a shorted capacitor of polar (Pca21) Hf0.5Zr0.5O2 (001) between Mo(110) electrodes, 8 cation planes thick, ordered alloy, bcc Mo strained to fit the film, abrupt single-domain model, polarization counted from cubic fluorite, polarized from bottom to top, with one added H atom between cation planes 6 and 7 from the bottom, one per 79 Å², neutral cell by PBEsol with a finer k-mesh on r2SCAN+rVV10 geometries (remark: not checked against measurements; includes a change in the film far from the defect) -> hydrogen insertion energy referenced to H$_2$ at 0 K, uncorrected 0.94 eV
the aqueous equilibrium [Sn(C6H4O2)(H2O)2] ⇌ [Sn(C6H4O2)(OH)]⁻ + H2O + H⁺, ligand, in any protonation state: catecholate by r2SCAN-D4/SMD//B3LYP-D4 with 12 explicit outer waters (remark: the same calculation in ωB97M-V/SMD missed its lab check; the method's mean absolute error on like measurements is 2.6 log units) -> −log₁₀ K$_a$ (T = 25 °C) 4.6
single cobalt adatom on Ru(0001) whose surface layer is a quarter Pb by RPBE (remark: not checked against measurements; the adatom is metastable, as it's lower once it enters or rearranges the surface; the added element's arrangement is assumed) -> lowest-barrier direction's hop activation energy 0.904 eV, surface exchange barrier 0.980 eV
gas-phase dissociative ionization e⁻ + Fe(C6H6)(C4H6) → Fe(C6H6)⁺ + 1,3-C4H6 + 2 e⁻, ligand: butadiene by B2GP-PLYP-D3(BJ)//ωB97X-D3(BJ) (remark: not checked against measurements; a structure keeps a stray imaginary mode) -> thermodynamic energy threshold E$_{thr}$ at 0 K 9.18 eV
corundum (alumina), C–Ge complex (CO–GeAl), charge +1, spin 1, about C1 symmetry, nucleus: O with 4 Al at 1.86 to 2.00 Å, 2.68 Å from the atom with the most spin by DD-PBE0 on HSE06 geometries -> a$_{iso}$(¹⁷O) -12.4 MHz, ¹⁷O dipolar hyperfine coupling T (A∥ = a$_{iso}$ + 2T) -3.69 MHz, ¹⁷O NQCC 2.20 MHz, atomic spin population (Voronoi partitioning) 0.043 electrons
ditantalum nitride (#162), V_N–Ar complex, most stable of the nonequivalent N vacancy sites by r2SCAN+rVV10 on rescaled r2SCAN geometries (remark: not checked against measurements; the lowest interstitial has a host atom off its site, which may take a high barrier to reach; in the undisturbed crystal it would dissolve less, bind to vacancies more strongly and perhaps move faster) -> log₁₀ c$_v$ for 50% Ar trapping at 100 °C (c$_v$ in vacancies per host atom) -16.9, log₁₀ c$_v$ for 50% Ar trapping at 400 °C (c$_v$ in vacancies per host atom) -9.7, log₁₀ c$_v$ for 50% Ar trapping at 800 °C (c$_v$ in vacancies per host atom) -6.3
beta-silicon nitride (#176), B–C complex (BSi–CSi), M$_{tot}$ = 1 μ_B at q = 0, M$_{tot}$ = 0 μ_B at q = -1, metastable state at q = 0 by HISS (remark: the pair isn't bound at some charges) -> mass-weighted structural difference ΔQ = (Σ m$_i$ ΔR_i²)^½ between charge states 0 and -1 1.17 amu^½ Å, maximum ionic displacement between the 0 and -1 charge states 0.13 angstrom
MoSi$_2$(110) surface step SiBr$_2$Cl$_2$(a) → SiBrCl$_2$(a) + Br(a) (tetragonal phase, Mo/Si-terminated) by RPBE//rev-vdW-DF2 (remark: the saddle has no imaginary mode on a rigid slab; the barrier may be too low, as DFT didn't follow the whole path) -> intrinsic activation energy of the surface step, from the adsorbed reactant 0.24 eV, E$_a$,app (from the gas-phase reactant) -0.52 eV
monoclinic hafnium oxide (#14), Ir substitutional on Hf (IrHf), charge -2, spin 1/2, about C1 symmetry, nucleus: Hf with 7 O at 2.04 to 2.21 Å, 3.56 Å from the atom with the most spin by PBEsol on HSE06 geometries (remark: this charge is never the stable one) -> atomic spin population (Voronoi partitioning) 0.001 electrons
a-SiOC (9 at.% C, H-free, Si$_{42}$C$_{10}$O$_{64}$ supercell), reaction Si-C + HBr → Si-Br + H-C of one molecule with one Si-C bond, Si–C 1.89 Å, one bond taken as typical, target Si linked to 2 O and 2 C, outgoing C linked to 4 Si at 82°/112°/120° to the bond by r2SCAN on r2SCAN+rVV10 geometries (remark: not checked against measurements; the glass is a bond-switching model) -> insertion energy of the intact molecule from the gas phase to a site beside the bond in the empty glass -0.15 eV
gaseous La(CF3)2, name: bis(trifluoromethyl)lanthanum by r2SCAN-D4//ωB97X-D3(BJ) (remark: not checked against measurements; the neutral has a lower form; this method's vertical and adiabatic electronic energies are in an impossible order, so at least one is poor) -> AEA (anion rearranges) 2.97 eV
amorphous phase of In-Ga-Zn-O with 2:3:1 cation stoichiometry, O atom (bonded to 1 In, 1 Ga and 1 Zn; 3.77 Å from the defect) at an O vacancy (charge +2; the missing O was bonded to 2 In, 1 Ga and 1 Zn; nearest metals In at 2.3 Å, Zn at 2.3 Å, In at 2.9 Å, Ga at 2.9 Å and Ga at 3.4 Å) by HSE06 on r2SCAN geometries (remark: such values missed their lab check; a learned potential made the glass; the sign means little, as η is near 1) -> ¹⁷O quadrupolar coupling constant C_Q 3.73 MHz
N$_3$Ta$_4$ (#139), In interstitial migration, vacancy-ordered rock-salt structure by r2SCAN meta-GGA -> Bader charge on In in the most stable configuration -0.69 e, magnetic moment of In in the lowest-energy state 0 μB, defect-induced volume change upon relaxation, lowest-energy state 21.1 Å3, minimum In-Ta distance in the ground state 2.48 angstrom, minimum In-N distance in the ground state 3.00 angstrom
adsorbate-free Ir(111), C atom (bonded to 3 H and C) of intact adsorbed (1,5-cyclooctadiene)(ethylcyclopentadienyl)iridium, coverage 0.63 × 10¹⁴ cm⁻² by r2SCAN+rVV10 (remark: partly dissociated, with a bond stretched by over 18%) -> bond distance R(C–H) 1.09 angstrom, C–C bond length 1.52 angstrom, height above the topmost non-hydrogen atom of the adsorbate-free surface 4.6 angstrom
MoBr$_4$···HCOOH precursor complex on the gas-phase protolysis pathway to Mo(HCOO)Br$_3$ + HBr, spin triplet by PBE0-D3(BJ)//ωB97X-D3(BJ) (remark: not checked against measurements) -> enthalpy relative to the separated reactants at 298 K -56.9 kJ mol⁻¹
bare Al(111) substrate, ordered monolayer of the carboxylic acid C19H38O2 (R-COOH → RCOO* + ½ H2, R = octadecyl) by rev-vdW-DF2 (remark: not checked against measurements; a thicker slab binds a little more weakly; a small difference, which magnifies errors) -> ΔE$_{rxn}$ per additional molecule for a coverage change from 3.63 to 4.15 nm⁻² (exothermic if negative) -3.8 eV, ΔE$_{rxn}$ per additional molecule for a coverage change from 4.15 to 4.84 nm⁻² (exothermic if negative) -2.5 eV